Ti4Mo3Al9 (space group P4/mmm), W substituting for Ti (site 2 of 3), 1 in 8; HSE (remark: doubtful: it includes the strain energy of another functional's geometry); substitution energy 1.2 eV
Te(311) slab (space group Pm-3m), film thickness 9.5 Å; DFT-LDA; surface energy 0.4 J/m²
Ca2HfPbO6 (space group P21/c); MACE-MPA-0 (machine-learned potential); shear modulus (Hill average) 71.51 GPa; Young's modulus (Hill average) 183.9 GPa; Poisson's ratio (Hill average) 0.286; longitudinal speed of sound in a polycrystal 5.878 km/s; transverse speed of sound in a polycrystal 3.217 km/s; elastic Debye temperature 448.5 K
SrAg2SnS4 (space group I222); DFT-LDA (remark: doubtful: it includes the strain energy of another functional's geometry); formation energy -0.8 eV per atom
TiCoNi2 (space group P4/mmm), Fe substitutional on Ni (Fe_Ni), substitution level 1/16; GGA-PBEsol; substitution energy 0.5 eV
Ba3ScZr2O9 (space group P-3m1), K substitutional on Ba (K_Ba) (site 2 of 2), substitution level 1/6; r²SCAN; lattice constant a 5.934 Å; lattice constant c 7.273 Å; mean distance from the doped site to its 12 nearest neighbours 2.994 Å; change in volume per atom -0.193 %
ZrI2, neutral Zr vacancy defect (Vac_Zr) in a sheet, 36-atom simulation cell; r²SCAN; net spin moment of the cell 2 μB; largest spin moment on one atom 0.363 μB
AlSiP3(001) slab (space group Pnma), film thickness 9.1 Å; HSE03; ionization energy 5.4 eV
CoAg2Cu3 (space group P-3m1); PET-OMat-S (machine-learned potential); bulk modulus 125 GPa
L12 Pt3Sn, Sc substitutional on Sn (Sc_Sn), substitution level 1/8; PET-OMat-S (machine-learned potential); substitution energy -2.8 eV
CuBSSe (space group I212121); HSE; shear modulus (Hill average) 56.81 GPa; Young's modulus (Hill average) 144.1 GPa; Poisson's ratio (Hill average) 0.268; longitudinal speed of sound in a polycrystal 6.008 km/s; transverse speed of sound in a polycrystal 3.383 km/s; elastic Debye temperature 449.4 K
ordered InP0.6As0.4 (space group R-3m); SevenNet-0 (machine-learned potential); lowest optical phonon at the zone centre (negative if imaginary) 44.65 cm⁻¹
NbWSi2C4(11-20) slab (space group P3m1), film thickness 7.8 Å; HSE; calculated band gap 0.0 eV
Ca3STe2 (space group P-3m1); HSE; calculated widest gap near the Fermi level 2.086 eV; calculated gap between filled and empty levels 2.086 eV
SrGeN2(110) slab (space group I-42d), film thickness 8.0 Å; GGA-PBEsol; surface energy 1.2 J/m²
AuNi3Sn3(010) slab (space group Cm), film thickness 6.0 Å; r²SCAN; mean distance to the nearest neighbour 2.531 Å; distance between the film's outermost nuclei 4.288 Å; shortest distance between two atoms 2.495 Å
La4CoCl5 (space group C2/m); BLYP (remark: doubtful: it includes the strain energy of another functional's geometry); formation energy -1.8 eV per atom
PbMn2Br6 (space group C2/m), sheet, 1L; HSE06+D3(BJ); calculated band gap 4.2 eV
Mn3Ga2Al(100) slab (space group Cmmm), film thickness 5.7 Å; HSE (remark: doubtful); work function 4.3 eV
Mg3SiGe (space group Pmc21); AM05; density of states within about 0.4 eV of the Fermi level 0.296 states/eV per atom
Pd5HgSe (space group P4/mmm), neutral Hg vacancy, 28-atom cell, from the pure elements; r2SCAN-L (remark: doubtful: it includes the strain energy of another functional's geometry); formation energy 1.8 eV
HfZrPtAu (space group P4mm); RPA@r2SCAN; energy of mixing from HfZrAu2 and HfZrPt2 in the P4mm structure 9.294 meV/atom
V3Cr5 (space group P4/mmm), (110) surface, 6.1 Å film; DFT-LDA; density of states within about 0.2 eV of the Fermi level 1.320 states/eV per atom
H4Mn2P2SO9 (space group P1), widely separated impurity pair; HSE (remark: not the ground state; doubtful); calculated widest gap near the Fermi level 2.169 eV